With r²SCAN+rVV10, we obtain for the ligand transfer F* + HCl → Cl* + HF, which hands Cl to a top Hf atom (originally bonded to 6 F) on amorphous HfF4 (surface unit cell of 1.39 nm²) (remark: one site of one small amorphous model) a new chlorine–hafnium bond length in the product of 2.32 Å.

With r²SCAN+rVV10, we obtain for the ligand transfer F* + SiCl4 → Cl* + SiFCl3, which hands Cl to a top Hf atom (originally bonded to 5 F and 3 O) on fluorinated monoclinic HfO2(-111), with 18.3 F per nm² (1.31 nm² cell) (remark: other bonds change too; the product has a lower form; the starting site has a lower form; the surface is metastable, as it has a lower form) a new chlorine–hafnium bond length in the product of 2.61 Å.

Calculations on the ligand transfer F* + SiCl4 → Cl* + SiFCl3, which hands Cl to a top Hf atom (originally bonded to 6 F) on amorphous HfOF2 (surface unit cell of 1.39 nm²) with r²SCAN+rVV10 (remark: one site of one small amorphous model) yield a new chlorine–hafnium bond length in the product of 2.45 Å.